Ga5In3P2As6 (R3m, No. 160), at 2 GPa by MACE-MPA-0 (machine-learned potential) -> V/N 24.4 Å³ per atom
ordered Sn0.25Ge0.75O2 (Immm, No. 71) by MS-PBEl -> V/N 10.3 Å³ per atom
Y5B (R-3m) by PET-OMat-S (machine-learned potential) -> V/N 28.7 Å³ per atom
Sn3S2Se4 (Cm, No. 8) by PET-OMat-S+D3(BJ) (machine-learned potential) (remark: without LO-TO splitting) -> maximum zone-center phonon frequency (no LO-TO splitting) 294 cm^-1
Al2SrS4 (I422, No. 97) by DFT-LDA (remark: without LO-TO splitting) -> maximum zone-center phonon frequency (no LO-TO splitting) 513 cm^-1
Cd3ZnSTe3 (R3m, No. 160) by GGA-PBEsol -> V/N 30.1 Å³ per atom
CaB2SiS6 (P1) by MACE-MPA-0 (machine-learned potential) (remark: without LO-TO splitting) -> maximum zone-center phonon frequency (no LO-TO splitting) 654 cm^-1
ZrYB4 (Immm, No. 71) by mBEEF -> V/N 11.0 Å³ per atom
HgCd2ZnS4 (P-42m, No. 111) by GGA-PBEsol -> V/N 23.4 Å³ per atom
tetragonal InTlTe2 (I4/mcm, No. 140), at 6 GPa by TASK -> theoretical smallest direct gap 1.078 eV
2H-WSe2, +2.25% biaxial strain in the (0001) plane by HSE06+D3(BJ) -> theoretical smallest direct gap 1.643 eV; vs experiment: unstrained WSe2 (2H, P63/mmc): smallest direct gap = 1.73 eV
HfNa2SeO6 (R-3, No. 148) by HSE -> V/N 10.9 Å³ per atom